| Compound | Symmetry | System | Method | Remark | Result | lab value |
|---|---|---|---|---|---|---|
| Cr6N | P-31m, trigonal | - | PET-MAD-S 1.6 (machine-learned potential) | - | elastic constant C11 -23.82 GPa; elastic constant C12 622.2 GPa; elastic constant C13 170.7 GPa; elastic constant C33 349.4 GPa; elastic constant C44 -190.9 GPa | - |
| La3PAs2 | Immm | - | PET-OMAD-S (machine-learned potential) | - | shear modulus (Hill average) 16.69 GPa; Young's modulus (Hill average) 46.58 GPa; Poisson's ratio (Hill average) 0.396; longitudinal speed of sound in a polycrystal 4.070 km/s; transverse speed of sound in a polycrystal 1.691 km/s; elastic Debye temperature 186.8 K | - |
| Cu3AsS4 | P-43m, cubic | -2% uniaxial strain along [110] | DFT (r2SCAN) | - | density 4.530 g/cm³; mean distance to the nearest neighbour 2.265 Å; shortest distance from As to its first shell of neighbours 2.284 Å; longest distance from As to its first shell of neighbours 2.302 Å; mean transverse strain 0.644 % | unstrained Cu3AsS4 (phase not stated): density = 4.37 g/cm³ (298 K, pycnometric) |
| PtRuMoTa | Pmmm, orthorhombic | - | DFT (PBEsol) | - | resistivity at 300 K 11.1 μΩ cm | - |
| BaZn2GeGa | I4mm, tetragonal | - | SevenNet-0 (machine-learned potential) | without LO-TO splitting | highest zone-center phonon 130 cm-1 | - |
| Zn4Au4AgMgBa2 | C2/m, monoclinic | - | DFT (PBEsol) | - | bulk modulus 66 GPa | - |
| TlAuScLi | F-43m, cubic | - | DFT (PBEsol) | - | calculated band gap 0.17 eV | - |
| AlBa2GeP | P21/m, monoclinic | - | DFT (r2SCAN) | - | mean distance from the Ba site to its first shell of neighbours 3.399 Å | - |
| Sn2Si2CGe3 | Amm2, orthorhombic | at 2 GPa | DFT (PBEsol) | - | density of states within about 0.2 eV of the Fermi level 0.170 states/eV per atom | - |
| Heusler HfRu2Sn | Fm-3m | - | DFT (LDA) | - | density of states within about 0.2 eV of the Fermi level 0.111 states/eV per atom | - |
| SrLa2S2F4 | I4/mmm | - | HISS+SOC | - | calculated band gap 3.06 eV | - |
| AuCsSe3 | C2/c, monoclinic | +2.4% shear strain between [001] and [010] | DFT (r2SCAN) | - | energy relative to the unstrained cell 0.223 meV/atom; shear stress 0.090 GPa | - |